First-principles data

Task: estimate the PBEsol+DMFT result for Fe2Ni9Cu (P4/mmm).
Answer: largest lasting moment of a d shell in the paramagnet 2.449 μB and largest instantaneous moment of a d shell 2.696 μB

Task: estimate the PBEsol+DMFT result for CoPt$_{4}$ (#139) (biaxially strained by +0.8% in the (001) plane).
Answer: largest lasting moment of a d shell in the paramagnet 1.340 μB, largest instantaneous moment of a d shell 1.800 μB and mass enhancement of the quasiparticles 2.076

Task: estimate the PBEsol+DMFT result for Ru$_{2}$Co$_{2}$Ni (#107).
Answer: largest lasting moment of a d shell in the paramagnet 0.457 μB, largest instantaneous moment of a d shell 1.573 μB and mass enhancement of the quasiparticles 1.597

Q: What does PBEsol+DMFT give for MoTlOF2 (P4/mmm) (Pmmm order)?
A: The largest lasting moment of a d shell in the paramagnet is 1.612 μB, the largest instantaneous moment of a d shell is 2.109 μB and the mass enhancement of the quasiparticles is 3.522.